Computed values

Q: What does Meep, on r2SCAN give for Zr₂Se (P6₃/mmc)?
A: The extinction ratio of the wire grid at 365 nm is 29.1 dB and the wire-grid polarizer transmittance at 365 nm is 65 %.

Q: What does HSEsol give for Ga₄SnSe₈ (R3m)?
A: The computed direct gap E_g^dir is 0.73 eV, the computed E_g^SOC is 0.48 eV, the mass density is 5.74 g/cm3 and the ΔE vs. competing phases is 108 meV per atom.

Q: What does Boltzmann equation in r2SCAN give for Ruddlesden–Popper Ba₃Sn₂O₇ (temperature: 300)?
A: The isotropic average of the lattice thermal conductivity at room temperature at the r2SCAN level is 5.3 W/m-K, the lowest directional κ_L at room temperature (r2SCAN, phonon BTE) is 3.36 W/m-K, the anisotropy factor κ_lat(max)/κ_lat(min) at room temperature from the BTE with the r2SCAN meta-GGA is 1.87, the average phonon broadening relative to mode frequency at room temperature from the BTE with the r2SCAN functional is 2.40 % and the proportion of κ_L due to wave-like phonon tunnelling at room temperature (Boltzmann equation, r2SCAN) is 5.00 %.

Q: What does r2SCAN+rVV10 give for PbLa₂Te₄ (C2/m)?
A: The shear modulus of elasticity is 13 GPa and the modulus of elasticity in tension is 35 GPa.

Q: What does DFT (r2SCAN) give for the (210) surface plane of MgScO(BO₃) (Pnma)?
A: The IP is 6.47 eV.

Task: estimate the DFT (r2SCAN) result for Ho₅Tl₄ (P6₃/mcm).
Answer: median-to-maximum ratio of the plasma frequencies along the three principal axes 0.67, solar absorptance of a flat surface 42 %, −ε_1/ε_2 at 1550 nm 0.00, optical reflectivity at a wavelength of 1550 nm 66 % and 1550 nm reflectivity contrast between light polarizations 2 points

Q: What does hybrid DFT (HSE06) give for Mg2HgCdSe4 (I-42m) (temperature: 300)?
A: The lattice thermal conductivity along the most conductive direction at room temperature from the Boltzmann transport equation with HSE06 is 3.23 W/m-K, the average lattice thermal conductivity without isotope scattering at room temperature from the Boltzmann transport equation using HSE06 is 2.90 W/m-K, the HSE06-BTE ratio of four-phonon to total scattering for heat-conducting modes at room temperature is 21.8 %, the thermal-conductivity-weighted median phonon mean free path at room temperature from HSE06 BTE calculations is 50.9 nm, the HSE06 lattice thermal conductivity in the a direction at room temperature from the phonon BTE is 3.23 W/m-K and the HSE06 phonon thermal conductivity in the b direction at room temperature from Boltzmann transport theory is 3.23 W/m-K.

Task: estimate the hybrid DFT (HSE06) result for BaGe₇N₁₀ (Pc).
Answer: magnetic moment per atom 0.00 Bohr magnetons per atom

Q: What does hybrid DFT (HSE06) give for Hf₇TiO₁₆ (P1̄)?
A: The mass density is 9.48 g/cm3 and the ΔE vs. competing phases is 20 meV per atom.

Task: estimate the Meep, on r2SCAN+rVV10 with the gap of HSE06 result for LiBaSb (P6₃/mmc).
Answer: extinction ratio of the wire grid at 193 nm 12.3 dB and wire-grid polarizer transmittance at 193 nm 26 %

Task: estimate the r2SCAN+rVV10 result for LiTl₄F₅ (I4/m).
Answer: mass density 8.78 g/cm3, ΔE vs. competing phases 5 meV per atom and cohesive energy 3.69 eV/atom

Task: estimate the DFT (r2SCAN) result for the (110) surface of NiZnAl4 (I41/amd) (no spin).
Answer: surface energy per unit area 1.43 J m-2

Q: What does hybrid DFT (HSE06) give for Cs₂MnTe₂ (Ibam) (temperature: 300)?
A: The HSE06-BTE ratio of four-phonon to total scattering for heat-conducting modes at room temperature is 16.3 % and the thermal-conductivity-weighted median phonon mean free path at room temperature from HSE06 BTE calculations is 12.3 nm.

Q: What does Boltzmann equation in r2SCAN+rVV10 give for AgInTeSe (Cc)?
A: The proportion of κ_L due to wave-like phonon tunnelling at room temperature (Boltzmann equation, r2SCAN) is 10.80 %, the anisotropy factor κ_lat(max)/κ_lat(min) at room temperature from the BTE with the r2SCAN meta-GGA is 1.17, the lowest directional κ_L at room temperature (r2SCAN, phonon BTE) is 0.87 W/m-K, the average phonon broadening relative to mode frequency at room temperature from the BTE with the r2SCAN functional is 6.61 % and the orientation-averaged phonon thermal conductivity at room temperature from r²SCAN Boltzmann transport calculations is 0.92 W/m-K.

Q: What does r2SCAN+rVV10 give for Mg₄ZnO₅ (C2/m)?
A: The bulk modulus K is 175 GPa.

Q: What does DFT (r2SCAN) give for the SrMgSi(101) surface (Pnma)?
A: The surface energy per unit area is 0.72 J m-2.